Simulation summary

| formula | system | functional | remark | quadrupole coupling constant C_Q of ¹¹⁵In [MHz] |
|---|---|---|---|---|
| amorphous InGaZnO4 (cooled at 270 K/ps) | In atom (bonded to 5 O; to 4 O without the defect; 2.79 Å from the defect) at interstitial H (charge -1; as a hydroxyl; nearest metals Ga at 2.5 Å, Zn at 2.6 Å, Ga at 2.6 Å, In at 2.8 Å and Ga at 3.0 Å) | HSE06 on r2SCAN geometries | such values missed their lab check, which had only other elements; a learned potential made the glass; metals trap two of the electrons, and in HSE06 such forms are almost never as stable as charge +1; includes a lasting rearrangement of the glass | 323 |